DFT results

an N vacancy near the interface of amorphous Al2O3 on amorphous Si3N4, 1.2 Å into the amorphous Si3N4 from interface 2, at a site bonded to 3 Si
functional: HSE06
remark: one site in one model; the defect moves or rebonds away from this site; this method missed its lab check
isotropic Si-29 hyperfine coupling of the atom with the most spin (charge state 0): -395.0 MHz